Relaxed structures from a DFT study of Ni substituting for Al at the coincidence interface of Al3Sc(111) with O-terminated α-quartz SiO2(0001)

They can include metastable forms and reference structures, such as a clean host or a free molecule. Learned potentials proposed many of the starting structures, and made any amorphous part.

A periodic cell (Al59NiO48Sc20Si20), relaxed in r2SCAN with the first 24 atoms held:
148
Lattice="8.6688 5.0049 0 -8.6688 5.0049 0 -0.9895 0.6145 26.0755" pbc="T T T"
Si -1.861 3.516 21.544
Si -6.321 6.066 21.567
Si 2.376 6.011 21.687
Si -1.43 8.113 21.749
O 2.099 2.583 21.96
O -2.145 4.993 22.058
O 1.904 7.372 22.425
O -1.345 9.436 22.685
O -1.459 2.54 22.798
O 2.559 5.065 23.048
O -6.461 5.19 22.994
O -0.917 7.055 22.97
Al 2.22 3.282 23.623
Al -2.137 5.674 23.707
Al 2.312 8.431 23.849
Sc 6.624 5.895 24.072
Al -0.446 3.307 24.202
Sc 0.767 5.935 24.161
Al -0.732 8.459 24.285
Al -3.807 3.241 24.42
Al 3.835 5.717 24.376
Sc -4.898 5.806 24.434
Al -7.719 5.936 24.428
Al -3.647 8.241 24.405
Sc -1.059 3.617 0.388
Al 3.34 6.05 0.418
Sc 1.837 8.509 0.433
Al 0.362 1.088 0.501
Al 1.862 3.611 0.484
Al 0.387 6.063 0.492
Al -1.093 8.594 0.47
Sc 4.7 3.526 0.644
Al -3.941 3.572 0.634
Al -5.396 6.04 0.571
Al 6.205 6.044 0.565
Al -2.514 6.093 0.61
Al 0.394 4.411 2.843
Al 1.848 6.907 2.848
Al 0.403 9.429 2.847
Al -1.033 1.92 2.85
Sc 1.851 1.92 2.869
Al -5.387 4.401 2.881
Al -2.474 4.39 2.885
Al 3.273 4.42 2.879
Al 6.189 4.414 2.915
Al -3.927 6.896 2.924
Sc -1.035 6.929 2.866
Sc 4.733 6.892 2.897
Al -2.461 2.755 5.249
Al 0.416 2.761 5.233
Al 3.307 2.755 5.244
Sc -3.911 5.245 5.24
Al -6.809 5.26 5.209
Al -1.026 5.255 5.225
Sc 1.864 5.261 5.206
Al 4.755 5.251 5.249
Sc 7.644 5.261 5.231
Al 3.323 7.746 5.237
Al 0.421 7.762 5.204
Al -2.468 7.752 5.251
Al 0.427 6.11 7.542
Sc 1.879 8.608 7.519
Al 0.407 1.09 7.59
Al -3.894 3.605 7.618
Sc -1.008 3.626 7.601
Al 1.879 3.617 7.605
Sc 4.76 3.591 7.606
Al -5.346 6.088 7.569
Al -2.486 6.086 7.607
Al 3.352 6.103 7.591
Al 6.204 6.105 7.625
Al -1.029 8.624 7.594
Al 1.898 7.034 9.815
Al -1.024 1.911 9.917
Sc 1.879 1.945 9.916
Al -5.36 4.409 9.915
Al -3.918 6.857 9.927
Sc -0.948 6.913 9.916
Al 0.413 9.458 9.904
Al 0.414 4.419 10.006
Sc 4.755 6.928 10.044
Al -2.434 4.401 10.139
Al 3.455 4.389 10.081
Al 6.254 4.423 10.123
Ni 1.909 5.475 11.46
Al -6.916 5.278 12.086
Al -2.331 7.217 12.089
Sc -4.199 4.708 12.53
Al 2.093 3.378 12.589
Al 2.502 7.505 12.555
Sc -0.798 1.698 12.773
Al 0.125 6.293 12.754
O -8.331 5.117 13.331
O -3.413 6.521 13.309
O -4.607 2.848 13.452
O 0.527 3.098 13.537
O 6.218 6.362 13.723
O 1.113 7.687 13.817
O 3.249 3.135 13.895
O -0.682 5.394 14.046
Si 4.911 6.875 14.487
Si -4.362 7.143 14.495
Si 0.462 9.014 14.529
Si 0.147 4.2 14.703
O 3.906 5.74 15.054
O -5.026 5.757 15.073
O -0.979 8.577 15.097
O 1.44 4.786 15.456
O -3.43 7.796 15.631
O -3.32 2.793 15.749
O -0.706 3.269 15.7
O -7.371 4.743 15.711
Si 2.743 5.422 16.137
Si -6.026 5.429 16.314
Si -2.054 8.309 16.277
Si -2.027 3.216 16.607
O 2.331 6.827 16.856
O 6.321 4.698 17.038
O 3.254 4.351 17.242
O -2.321 4.687 17.175
O -6.247 6.8 17.154
O -5.381 4.314 17.275
O -1.5 7.211 17.326
O -1.68 2.143 17.762
Si 2.835 7.917 17.936
Si 2.815 3.06 18.112
Si -1.68 5.817 18.125
Si 6.922 5.607 18.228
O -0.226 5.346 18.638
O -0.295 10.018 18.597
O 4.126 7.311 18.676
O 1.524 3.426 19.003
O 1.655 8.234 18.995
O -4.614 7.715 19.093
O -2.7 5.96 19.359
O 5.947 5.589 19.528
Si 0.473 4.392 19.747
Si 0.583 9.217 19.689
Si 4.857 6.705 19.972
Si -3.767 6.843 20.169
O -0.629 3.487 20.482
O -0.383 8.233 20.539
O -7.359 5.354 20.565
O -3.155 2.888 20.812
O 1.191 5.386 20.813
O 3.757 5.976 20.897
O -4.806 5.9 20.988
O -2.907 7.792 21.181

A periodic cell (Al59NiO48Sc20Si20), relaxed in r2SCAN with the first 24 atoms held:
148
Lattice="8.6688 5.0049 0 -8.6688 5.0049 0 -0.9895 0.6145 26.0755" pbc="T T T"
Si -1.861 3.516 21.544
Si -6.321 6.066 21.567
Si 2.376 6.011 21.687
Si -1.43 8.113 21.749
O 2.099 2.583 21.96
O -2.145 4.993 22.058
O 1.904 7.372 22.425
O -1.345 9.436 22.685
O -1.459 2.54 22.798
O 2.559 5.065 23.048
O -6.461 5.19 22.994
O -0.917 7.055 22.97
Al 2.22 3.282 23.623
Al -2.137 5.674 23.707
Al 2.312 8.431 23.849
Sc 6.624 5.895 24.072
Al -0.446 3.307 24.202
Sc 0.767 5.935 24.161
Al -0.732 8.459 24.285
Al -3.807 3.241 24.42
Al 3.835 5.717 24.376
Sc -4.898 5.806 24.434
Al -7.719 5.936 24.428
Al -3.647 8.241 24.405
Sc -1.056 3.597 0.401
Al 3.342 6.031 0.426
Sc 1.838 8.49 0.438
Al 0.364 1.069 0.512
Al 1.863 3.591 0.49
Al 0.387 6.045 0.495
Al -1.089 8.575 0.476
Sc 4.703 3.506 0.649
Al -3.939 3.554 0.641
Al -5.395 6.02 0.579
Al 6.205 6.028 0.57
Al -2.51 6.074 0.613
Al -1.029 1.884 2.87
Sc 1.855 1.886 2.885
Al -5.383 4.368 2.892
Al -2.462 4.354 2.905
Al 0.399 4.378 2.857
Al 3.28 4.386 2.892
Al 6.198 4.384 2.926
Al -3.921 6.862 2.932
Sc -1.029 6.891 2.874
Al 1.85 6.872 2.856
Sc 4.738 6.862 2.909
Al 0.407 9.394 2.867
Al -6.805 5.216 5.23
Sc 1.872 5.219 5.223
Al -2.459 7.699 5.25
Al 0.417 7.71 5.227
Al -2.451 2.711 5.284
Al 0.409 2.723 5.257
Al 3.311 2.709 5.251
Sc -3.905 5.195 5.252
Al -1.019 5.203 5.264
Al 4.764 5.217 5.264
Sc 7.646 5.22 5.257
Al 3.325 7.705 5.25
Sc 1.871 8.544 7.543
Al 0.414 1.034 7.609
Al -3.884 3.527 7.641
Sc 4.796 3.52 7.591
Al 1.889 3.557 7.591
Al -5.318 6.025 7.587
Al -2.47 6.022 7.633
Al 0.44 6.044 7.605
Al 3.362 6.056 7.596
Al -1.022 8.533 7.586
Sc -0.993 3.563 7.719
Al 6.223 6.037 7.693
Al 3.435 4.309 9.839
Sc 1.892 1.873 9.88
Al -5.374 4.35 9.877
Sc -1.006 6.862 9.938
Al 1.863 6.984 9.913
Al 0.358 9.376 9.872
Al -3.891 6.817 10.013
Al -1.001 1.864 10.101
Al 0.521 4.45 10.122
Sc 4.756 6.862 10.088
Al 6.232 4.317 10.252
Al -2.421 4.35 10.272
Ni 2.33 5.385 11.51
Al -7.13 5.237 12.041
Al 2.149 3.175 12.421
Sc -4.385 4.68 12.46
Al 4.429 4.808 12.46
Al -1.619 6.133 12.543
Al 2.257 7.457 12.687
Sc -1.014 1.748 13.011
O -8.513 5.152 13.337
O -3.264 6.173 13.428
O -4.755 2.948 13.527
O 0.701 3.105 13.505
O 3.799 3.278 13.474
O 5.585 5.931 13.563
O -0.75 5.388 13.863
O 1.269 7.859 14.104
Si -4.202 7.091 14.382
Si 0.065 4.216 14.521
Si 4.566 6.822 14.501
Si 0.4 9.091 14.585
O -5.318 6.035 14.942
O -1.035 3.108 15.132
O 3.467 5.781 15.057
O -1.047 8.598 15.105
O -3.442 7.729 15.636
O 1.094 4.735 15.651
O -3.426 2.545 15.767
O -7.614 5.023 15.756
Si 2.431 5.427 16.245
Si -6.166 5.538 16.253
Si -2.073 8.266 16.294
Si -2.056 3.097 16.408
O -5.469 4.275 16.992
O -2.189 4.585 16.996
O 2.126 6.802 17.035
O 6.257 4.626 17.081
O 3.128 4.346 17.226
O -6.268 6.78 17.271
O -1.502 7.134 17.291
O -1.516 2.077 17.527
Si 2.797 7.995 17.898
Si -1.69 5.72 18.051
Si 2.802 3.069 18.164
Si 6.926 5.611 18.171
O 4.147 7.464 18.608
O -0.325 10.004 18.598
O -0.257 5.304 18.653
O 1.733 8.405 19.03
O 1.538 3.428 19.084
O -4.572 7.763 19.08
O -2.803 5.843 19.214
O 5.937 5.733 19.445
Si 0.569 9.271 19.719
Si 0.459 4.386 19.784
Si 4.818 6.801 19.92
Si -3.76 6.796 20.106
O -0.65 3.455 20.47
O -7.437 5.431 20.602
O -0.357 8.242 20.554
O -3.19 2.927 20.829
O 3.698 6.025 20.79
O 1.151 5.39 20.851
O -4.833 5.886 20.922
O -2.855 7.716 21.102

A periodic cell (Al59NiO48Sc20Si20), relaxed in r2SCAN with the first 24 atoms held:
148
Lattice="8.6688 5.0049 0 -8.6688 5.0049 0 -0.9895 0.6145 26.0755" pbc="T T T"
Si -1.861 3.516 21.544
Si -6.321 6.066 21.567
Si 2.376 6.011 21.687
Si -1.43 8.113 21.749
O 2.099 2.583 21.96
O -2.145 4.993 22.058
O 1.904 7.372 22.425
O -1.345 9.436 22.685
O -1.459 2.54 22.798
O 2.559 5.065 23.048
O -6.461 5.19 22.994
O -0.917 7.055 22.97
Al 2.22 3.282 23.623
Al -2.137 5.674 23.707
Al 2.312 8.431 23.849
Sc 6.624 5.895 24.072
Al -0.446 3.307 24.202
Sc 0.767 5.935 24.161
Al -0.732 8.459 24.285
Al -3.807 3.241 24.42
Al 3.835 5.717 24.376
Sc -4.898 5.806 24.434
Al -7.719 5.936 24.428
Al -3.647 8.241 24.405
Sc -1.075 3.616 0.404
Al 3.322 6.05 0.436
Sc 1.817 8.507 0.449
Al 0.345 1.085 0.518
Al 1.839 3.616 0.512
Al 0.366 6.063 0.511
Al -1.111 8.59 0.486
Al -5.416 6.036 0.59
Al 6.179 6.044 0.587
Al -2.536 6.092 0.629
Sc 4.677 3.526 0.667
Al -3.961 3.565 0.652
Al -1.071 1.918 2.879
Sc 1.813 1.917 2.898
Al -5.431 4.393 2.922
Al -2.507 4.387 2.923
Al 0.354 4.409 2.886
Al 3.232 4.418 2.924
Sc -1.073 6.926 2.897
Al 1.809 6.903 2.889
Sc 4.692 6.887 2.937
Al 0.366 9.425 2.884
Al 6.142 4.409 2.959
Al -3.967 6.891 2.96
Al -2.51 2.756 5.286
Al 0.362 2.765 5.278
Al 3.255 2.762 5.293
Sc -3.972 5.232 5.295
Al -6.866 5.262 5.255
Al -1.075 5.261 5.28
Sc 1.815 5.274 5.302
Al 4.694 5.252 5.329
Sc 7.587 5.268 5.27
Al 3.266 7.742 5.305
Al -2.534 7.753 5.295
Al 0.369 7.763 5.251
Al 0.327 1.069 7.645
Al 1.786 3.615 7.639
Al -5.428 6.082 7.617
Al -2.574 6.067 7.64
Al -1.088 8.596 7.588
Sc 1.799 8.597 7.58
Al -3.978 3.571 7.695
Sc -1.081 3.612 7.661
Sc 4.656 3.596 7.721
Al 0.402 6.11 7.703
Al 6.116 6.101 7.672
Al 3.165 6.101 7.868
Sc 1.824 1.978 9.905
Sc -1.129 6.917 9.888
Al -1.026 1.932 10.023
Al -5.527 4.3 9.969
Al 6.306 4.481 9.957
Al -4.003 6.84 10.017
Al 0.403 9.297 9.971
Al 0.416 4.572 10.087
Sc 4.754 6.955 10.115
Al -2.416 4.365 10.222
Ni 1.643 6.848 10.26
Al 3.099 4.646 10.369
Al -7.068 5.426 12.08
Al -2.489 7.561 12.168
Al 5.14 4.902 12.271
Al 2.427 7.909 12.255
Al 0.02 6.681 12.382
Al 2.297 2.983 12.495
Sc -4.249 4.88 12.458
Sc -0.928 1.958 12.878
O 0.7 3.269 13.332
O -4.776 2.996 13.406
O -8.518 5.3 13.356
O -3.334 6.489 13.397
O 5.775 6.189 13.513
O 1.067 7.858 13.584
O -0.392 5.6 13.709
O 3.258 3.088 13.979
Si 0.166 4.329 14.448
Si 4.607 6.929 14.405
Si 0.409 9.099 14.44
Si -4.304 7.11 14.554
O 3.555 5.824 14.946
O -1.03 3.326 15.032
O -4.978 5.731 15.122
O -0.96 8.557 15.09
O 1.2 4.723 15.616
O -7.379 4.778 15.621
O -3.42 2.687 15.68
O -3.418 7.789 15.705
Si 2.554 5.414 16.164
Si -2.034 3.199 16.329
Si -6.051 5.424 16.294
Si -2.015 8.295 16.288
O 2.205 6.8 16.935
O -2.183 4.654 16.987
O 6.352 4.689 17.026
O -6.282 6.786 17.147
O -5.444 4.282 17.244
O 3.206 4.341 17.185
O -1.45 7.185 17.317
O -1.479 2.13 17.41
Si 2.784 7.913 17.957
Si 2.807 3.05 18.089
Si 6.999 5.68 18.118
Si -1.668 5.764 18.058
O -0.241 5.313 18.645
O 4.117 7.341 18.645
O -0.249 10.061 18.554
O 1.535 3.423 19.005
O -4.596 7.718 19.042
O 1.658 8.256 19.052
O -2.774 5.869 19.227
O 6.028 5.771 19.415
Si 0.571 9.256 19.695
Si 0.475 4.375 19.756
Si 4.852 6.754 19.948
Si -3.763 6.803 20.104
O -0.637 3.463 20.47
O -0.401 8.272 20.527
O -7.392 5.391 20.577
O -3.182 2.923 20.822
O 1.188 5.378 20.814
O -4.823 5.895 20.936
O 3.753 5.985 20.855
O -2.869 7.732 21.107

A periodic cell (Al59NiO48Sc20Si20), relaxed in r2SCAN with the first 24 atoms held:
148
Lattice="8.6688 5.0049 0 -8.6688 5.0049 0 -0.9895 0.6145 26.0755" pbc="T T T"
Si -1.861 3.516 21.544
Si -6.321 6.066 21.567
Si 2.376 6.011 21.687
Si -1.43 8.113 21.749
O 2.099 2.583 21.96
O -2.145 4.993 22.058
O 1.904 7.372 22.425
O -1.345 9.436 22.685
O -1.459 2.54 22.798
O 2.559 5.065 23.048
O -6.461 5.19 22.994
O -0.917 7.055 22.97
Al 2.22 3.282 23.623
Al -2.137 5.674 23.707
Al 2.312 8.431 23.849
Sc 6.624 5.895 24.072
Al -0.446 3.307 24.202
Sc 0.767 5.935 24.161
Al -0.732 8.459 24.285
Al -3.807 3.241 24.42
Al 3.835 5.717 24.376
Sc -4.898 5.806 24.434
Al -7.719 5.936 24.428
Al -3.647 8.241 24.405
Sc -1.064 3.617 0.393
Al 3.334 6.05 0.425
Sc 1.83 8.507 0.447
Al 0.358 1.087 0.511
Al 1.853 3.613 0.498
Al 0.378 6.062 0.501
Al -1.098 8.59 0.479
Al -3.947 3.568 0.644
Al -5.402 6.037 0.581
Al 6.195 6.044 0.574
Al -2.521 6.091 0.619
Sc 4.694 3.526 0.659
Al -1.044 1.917 2.863
Sc 1.84 1.912 2.882
Al -5.406 4.391 2.908
Al -2.485 4.386 2.904
Al 0.379 4.406 2.864
Al 3.256 4.415 2.903
Al 6.171 4.408 2.939
Al -3.941 6.889 2.944
Sc -1.048 6.928 2.881
Al 1.834 6.904 2.873
Sc 4.717 6.885 2.913
Al 0.395 9.42 2.872
Al 0.401 2.755 5.247
Al -6.828 5.25 5.246
Sc 7.625 5.26 5.24
Al 0.406 7.762 5.239
Al -2.477 2.749 5.253
Al 3.291 2.754 5.264
Sc -3.931 5.232 5.271
Al 4.733 5.248 5.294
Al -1.044 5.258 5.25
Sc 1.842 5.267 5.256
Al -2.489 7.749 5.285
Al 3.293 7.744 5.276
Al 0.369 1.061 7.606
Al -3.927 3.562 7.639
Sc -1.038 3.602 7.609
Al 1.835 3.624 7.585
Al -5.379 6.071 7.587
Al -2.527 6.063 7.642
Al 0.397 6.094 7.62
Al 6.181 6.089 7.622
Al -1.031 8.603 7.592
Sc 1.839 8.578 7.628
Sc 4.72 3.579 7.693
Al 3.288 6.078 7.68
Sc 1.852 2.004 9.835
Al -5.344 4.381 9.924
Al 6.368 4.496 9.947
Sc -1.05 6.936 9.908
Al -1 1.931 9.963
Al -3.963 6.846 10.03
Sc 4.769 6.912 10.02
Al -2.407 4.363 10.147
Al 0.416 4.474 10.06
Al 3.261 4.463 10.244
Al 1.83 6.882 10.161
Al 0.483 9.464 10.194
Ni -6.353 5.538 11.679
Al 5.113 4.945 12.247
Al -2.473 7.642 12.168
Al 2.334 8.309 12.366
Sc -4.076 4.921 12.5
Al 0.011 6.797 12.499
Al 2.298 2.732 12.581
Sc -0.931 1.913 12.866
O 0.721 3.169 13.366
O 5.616 6.298 13.402
O -3.241 6.557 13.439
O -4.861 3.154 13.484
O 0.997 8.037 13.585
O -0.446 10.285 13.634
O -0.24 5.581 13.707
O 3.311 3.12 13.984
Si 4.524 7.008 14.394
Si 0.219 4.276 14.455
Si 0.273 9.187 14.531
Si -4.256 7.144 14.581
O 3.49 5.884 14.94
O -1.055 3.367 15.015
O -4.923 5.76 15.137
O -0.818 8.328 15.351
O -7.394 4.938 15.557
O -3.426 2.691 15.672
O 1.226 4.641 15.657
O -3.401 7.819 15.752
Si 2.551 5.405 16.184
Si -2.047 3.227 16.316
Si -6.045 5.463 16.266
Si -2.018 8.277 16.413
O -2.205 4.685 16.977
O 6.365 4.74 17.012
O 2.167 6.771 16.975
O -5.496 4.264 17.182
O 3.251 4.358 17.206
O -6.247 6.806 17.155
O -1.481 2.178 17.413
O -1.591 7.223 17.552
Si 2.757 7.919 17.948
Si 2.843 3.06 18.101
Si -1.714 5.724 18.127
Si 6.999 5.725 18.114
O 4.102 7.382 18.646
O -0.256 10.097 18.561
O -0.263 5.278 18.657
O 1.571 3.437 19.02
O 1.645 8.281 19.049
O -4.566 7.689 19.052
O -2.813 5.738 19.307
O 6.017 5.801 19.404
Si 0.559 9.277 19.693
Si 0.483 4.362 19.765
Si 4.839 6.777 19.94
Si -3.758 6.764 20.125
O -0.625 3.445 20.483
O -0.404 8.289 20.529
O -7.398 5.405 20.579
O -3.19 2.929 20.833
O 1.18 5.378 20.824
O 3.745 5.993 20.844
O -4.824 5.88 20.969
O -2.86 7.71 21.107

A periodic cell (Al59NiO48Sc20Si20), relaxed in r2SCAN with the first 24 atoms held:
148
Lattice="8.6688 5.0049 0 -8.6688 5.0049 0 -0.9895 0.6145 26.0755" pbc="T T T"
Si -1.861 3.516 21.544
Si -6.321 6.066 21.567
Si 2.376 6.011 21.687
Si -1.43 8.113 21.749
O 2.099 2.583 21.96
O -2.145 4.993 22.058
O 1.904 7.372 22.425
O -1.345 9.436 22.685
O -1.459 2.54 22.798
O 2.559 5.065 23.048
O -6.461 5.19 22.994
O -0.917 7.055 22.97
Al 2.22 3.282 23.623
Al -2.137 5.674 23.707
Al 2.312 8.431 23.849
Sc 6.624 5.895 24.072
Al -0.446 3.307 24.202
Sc 0.767 5.935 24.161
Al -0.732 8.459 24.285
Al -3.807 3.241 24.42
Al 3.835 5.717 24.376
Sc -4.898 5.806 24.434
Al -7.719 5.936 24.428
Al -3.647 8.241 24.405
Sc -1.07 3.609 0.398
Al 3.33 6.04 0.433
Sc 1.825 8.497 0.449
Al 0.353 1.076 0.518
Al 1.846 3.603 0.508
Al 0.372 6.052 0.506
Al -1.104 8.584 0.484
Al -3.954 3.559 0.649
Al -5.409 6.028 0.589
Al 6.188 6.035 0.582
Al -2.529 6.083 0.625
Sc 4.685 3.517 0.663
Al -1.055 1.899 2.874
Sc 1.828 1.896 2.901
Al -5.418 4.376 2.918
Al -2.498 4.373 2.914
Al 0.371 4.393 2.875
Al 3.248 4.399 2.916
Al 6.161 4.394 2.947
Sc -1.06 6.911 2.887
Al 1.823 6.889 2.886
Sc 4.708 6.87 2.926
Al 0.384 9.404 2.879
Al -3.952 6.876 2.955
Al 0.389 7.737 5.246
Al -2.5 2.727 5.276
Al 0.388 2.73 5.272
Al 3.281 2.735 5.282
Al -6.849 5.228 5.264
Sc -3.95 5.21 5.29
Al -1.058 5.24 5.261
Sc 1.83 5.239 5.278
Al 4.726 5.231 5.315
Sc 7.613 5.24 5.253
Al -2.505 7.73 5.292
Al 3.275 7.723 5.288
Sc -1.056 3.586 7.613
Al 1.825 3.589 7.632
Al -5.405 6.048 7.602
Al -2.529 6.044 7.638
Al 0.37 6.061 7.636
Sc 1.815 8.546 7.632
Al -1.057 8.57 7.592
Al 0.305 1.063 7.672
Al -3.954 3.556 7.68
Sc 4.72 3.563 7.716
Al 3.276 6.056 7.686
Al 6.174 6.108 7.685
Ni -1.065 1.888 9.779
Sc 1.857 1.923 9.884
Sc -1.085 6.899 9.928
Al -5.447 4.367 9.962
Al 6.398 4.641 9.95
Al -3.955 6.759 9.985
Al 0.348 9.506 9.974
Al 0.362 4.335 10.064
Sc 4.653 6.913 10.064
Al -2.346 4.172 10.231
Al 3.249 4.411 10.231
Al 1.746 6.814 10.184
Al -6.984 5.414 12.106
Al -2.57 7.609 12.126
Al 5.154 4.958 12.227
Sc -0.847 1.924 12.317
Al 2.22 3.009 12.452
Sc -4.132 4.848 12.455
Al 2.452 7.97 12.455
Al -0.104 6.743 12.576
O 0.594 3.339 13.2
O -8.491 5.341 13.302
O 5.864 6.25 13.372
O -3.378 6.531 13.371
O -4.716 3.027 13.491
O 1.027 7.883 13.681
O -0.531 5.599 13.821
O 3.182 3.083 13.928
Si 0.179 4.324 14.444
Si 4.775 6.938 14.389
Si -4.355 7.148 14.527
Si 0.371 9.205 14.453
O 3.778 5.799 14.959
O -4.987 5.777 15.146
O -1.012 8.669 15.078
O -0.781 3.339 15.302
O 1.381 4.806 15.397
O -3.244 2.692 15.645
O -7.405 4.853 15.637
O -3.461 7.877 15.643
Si 2.672 5.435 16.099
Si -6.059 5.459 16.313
Si -2.063 8.347 16.267
Si -1.929 3.209 16.422
O 2.287 6.82 16.861
O -2.224 4.653 17.06
O 6.316 4.714 17.061
O -5.448 4.301 17.242
O 3.214 4.355 17.176
O -6.283 6.807 17.185
O -1.499 7.202 17.26
O -1.482 2.142 17.552
Si 2.809 7.912 17.933
Si 2.797 3.089 18.099
Si -1.69 5.806 18.059
Si 6.99 5.665 18.174
O 4.135 7.339 18.641
O -0.259 10.017 18.57
O -0.254 5.379 18.654
O 1.514 3.476 18.989
O 1.663 8.22 19.026
O -4.623 7.769 19.079
O -2.777 5.939 19.24
O 6.021 5.733 19.475
Si 0.453 4.416 19.749
Si 0.587 9.221 19.693
Si 4.854 6.75 19.954
Si -3.778 6.845 20.12
O -0.646 3.484 20.461
O -0.386 8.246 20.538
O -7.369 5.362 20.569
O -3.187 2.922 20.83
O 1.173 5.389 20.829
O -4.818 5.91 20.949
O 3.745 5.987 20.853
O -2.883 7.763 21.131

A periodic cell (Al59NiO48Sc20Si20), relaxed in r2SCAN with the first 24 atoms held:
148
Lattice="8.6688 5.0049 0 -8.6688 5.0049 0 -0.9895 0.6145 26.0755" pbc="T T T"
Si -1.861 3.516 21.544
Si -6.321 6.066 21.567
Si 2.376 6.011 21.687
Si -1.43 8.113 21.749
O 2.099 2.583 21.96
O -2.145 4.993 22.058
O 1.904 7.372 22.425
O -1.345 9.436 22.685
O -1.459 2.54 22.798
O 2.559 5.065 23.048
O -6.461 5.19 22.994
O -0.917 7.055 22.97
Al 2.22 3.282 23.623
Al -2.137 5.674 23.707
Al 2.312 8.431 23.849
Sc 6.624 5.895 24.072
Al -0.446 3.307 24.202
Sc 0.767 5.935 24.161
Al -0.732 8.459 24.285
Al -3.807 3.241 24.42
Al 3.835 5.717 24.376
Sc -4.898 5.806 24.434
Al -7.719 5.936 24.428
Al -3.647 8.241 24.405
Sc -1.059 3.575 0.396
Al 3.336 6.005 0.431
Sc 1.837 8.465 0.438
Al 0.363 1.046 0.512
Al 1.858 3.568 0.494
Al 0.384 6.02 0.499
Al -1.093 8.551 0.48
Al -3.942 3.529 0.641
Sc 4.696 3.481 0.645
Al -5.396 5.991 0.585
Al 6.199 6.004 0.57
Al -2.509 6.051 0.612
Al -1.033 1.841 2.858
Sc 1.85 1.836 2.886
Al -5.391 4.318 2.901
Al -2.467 4.313 2.896
Al 0.392 4.332 2.861
Al 3.268 4.342 2.893
Al 6.187 4.338 2.922
Al -3.927 6.817 2.93
Al 1.847 6.826 2.868
Sc 4.729 6.815 2.909
Sc -1.032 6.851 2.882
Al 0.406 9.346 2.865
Al -2.451 2.649 5.24
Al 0.417 2.654 5.247
Al 3.306 2.65 5.246
Al -6.807 5.139 5.242
Sc 7.639 5.161 5.234
Al 0.435 7.657 5.239
Sc -3.897 5.138 5.256
Sc 1.864 5.146 5.251
Al -1.015 5.151 5.252
Al 4.751 5.159 5.276
Al -2.464 7.643 5.258
Al 3.305 7.642 5.269
Al -5.345 5.968 7.545
Al 0.41 0.959 7.579
Al -3.879 3.4 7.58
Sc -1.021 3.457 7.627
Al 1.861 3.469 7.631
Sc 4.738 3.456 7.61
Al 0.439 5.941 7.625
Al 6.199 5.956 7.645
Al -1.03 8.445 7.553
Sc 1.881 8.45 7.645
Al -2.472 5.944 7.659
Al 3.312 5.945 7.66
Al -5.067 4.379 9.738
Al 0.23 9.366 9.79
Sc 1.941 1.708 9.918
Al 6.247 4.303 9.915
Al 0.458 4.226 10.036
Al -3.82 6.779 9.982
Sc -0.91 6.802 9.974
Al -1.006 1.763 10.053
Al 1.899 6.479 10.074
Sc 4.754 6.817 10.067
Al 3.369 4.233 10.195
Al -2.321 4.263 10.351
Ni 1.925 8.523 11.029
Al -7.563 5.354 12.113
Al -2.403 7.366 12.244
Al 2.135 2.921 12.41
Al 5.227 4.761 12.352
Sc -4.554 4.709 12.475
Al 0.327 7.13 12.675
Sc -1.182 2.178 12.931
O 0.617 3.32 13.312
O -3.476 6.358 13.367
O -8.793 5.501 13.465
O 5.652 6.144 13.507
O -4.609 3.194 13.641
O 3.276 3.192 13.743
O -0.144 5.774 13.732
O 0.968 8.202 13.957
Si 0.175 4.411 14.445
Si 4.551 6.943 14.469
Si -4.433 7.131 14.452
Si 0.161 9.372 14.652
O 3.441 5.857 14.943
O -1.131 3.474 14.976
O -5.329 5.884 15.012
O -1.248 8.821 15.185
O 1.178 4.629 15.689
O -3.592 7.778 15.664
O -3.369 2.465 15.81
O -7.723 5.155 15.833
Si 2.507 5.413 16.195
Si -2.02 3.146 16.344
Si -6.226 5.533 16.316
Si -2.238 8.321 16.343
O -5.576 4.253 17.046
O 2.142 6.761 17.014
O -2.226 4.554 17.08
O 3.222 4.364 17.201
O 6.137 4.622 17.238
O -1.588 7.13 17.224
O -1.36 2.049 17.342
O -6.233 6.804 17.304
Si 2.755 7.947 17.92
Si 6.964 5.672 18.144
Si -1.734 5.752 18.057
Si 2.815 3.122 18.158
O 4.121 7.467 18.629
O -0.305 10.01 18.575
O -0.294 5.39 18.679
O 1.519 3.518 19.019
O -4.606 7.825 19.142
O 1.682 8.319 19.057
O -2.839 5.897 19.219
O 6.046 5.909 19.455
Si 0.56 9.263 19.709
Si 0.434 4.432 19.766
Si 4.821 6.843 19.94
Si -3.783 6.834 20.13
O -0.666 3.473 20.445
O -0.386 8.252 20.542
O -7.42 5.413 20.59
O 3.715 6.019 20.799
O -3.236 2.974 20.878
O 1.144 5.395 20.861
O -4.83 5.893 20.941
O -2.873 7.734 21.137
